Calculated properties

transformation of HF plus B(OH)2(NHSiH3) into SiH3(NH2) plus BF(OH)2 under aqueous conditions, undissociated species, c = 1 mol/L, pure H2O as implicit solvent only by r2SCAN-D4/SMD//B3LYP-D4 (remark: ωB97M-V favors borates' fluorination far too much, to judge by measurements; the continuum hydrates HF too weakly) => Gibbs energy of reaction at 25 °C -44.7 kJ/mol